At the transition-state theory on r2SCAN+rVV10 level, the reaction H2 → H* + H* (dissociative adsorption) on bare AlN(10-10) facet (in-plane supercell area 0.93 nm²) (remark: this method missed its lab check on barriers) shows a log₁₀ of the rate of crossing the barrier from the gas, per free site, in s⁻¹, at p = 1 Torr and T = 300 °C of 5.3 and a log₁₀ of the rate of crossing the barrier from the gas, per free site, in s⁻¹, at p = 1 Torr and T = 400 °C of 5.0. At the transition-state theory on r2SCAN+rVV10 level, the reaction N-SiH(NMe2)2* + N → N-Si(NMe2)2* + NH (hydrogen abstraction by a radical; following N-H* + SiH(NMe2)3 → N-SiH(NMe2)2* + HNMe2; the grafted Si is bonded to one NH of the surface) on β-Si3N4(0001) functionalized with 6.0 NH2 and 6.0 NH per square nanometer (A_cell = 1.50 nm²) (remark: not checked against measurements; the products lie above the transition state) shows a base-10 logarithm of the forward reaction rate (s⁻¹ per vacant site) for the gaseous reactant at 1 Torr and 100 °C of 1.8, a base-10 logarithm of the forward reaction rate (s⁻¹ per vacant site) for the gaseous reactant at 1 Torr and 200 °C of 2.5, a base-10 logarithm of the forward reaction rate (s⁻¹ per vacant site) for the gaseous reactant at 1 Torr and 300 °C of 3.0, a base-10 logarithm of the forward reaction rate (s⁻¹ per vacant site) for the gaseous reactant at 1 Torr and 400 °C of 3.3 and a log10 surface reaction rate constant (s⁻¹, from the adsorbed state, 100 °C) of 7.8.